- amorphous InGaZnO4, In atom (bonded to 6 O; 2.95 Å from the defect) at an O vacancy holding one H (charge -1; as H on metal; the missing O was bonded to 2 In and 1 Ga; nearest metals Ga at 2.1 Å, Ga at 2.3 Å, In at 2.6 Å, In at 2.8 Å and In at 3.5 Å): LAK on r2SCAN geometries (remark: such values missed their lab check, which had only other elements; a learned potential made the glass; it may ionize in a larger cell; metals trap two of the electrons, and in HSE06 such forms are almost never as stable as charge +1) ¹¹⁵In NQCC (C_Q) 171 MHz